Simulation summary

Task: estimate the r2SCAN on HSE06 geometries result for Co on Sn's site in rutile SnO2 (P42/mnm) (charge 0, spin 1/2, about D2h symmetry, nucleus: Sn with 6 O at 2.06 to 2.07 Å, 5.85 Å from the atom with the most spin, mean of 4 alike) (remark: the isotropic part lacks core polarization).
Answer: isotropic ¹¹⁹Sn hyperfine coupling a -0.95 MHz and axial ¹¹⁹Sn hyperfine coupling b (A∥ = a + 2b) -0.11 MHz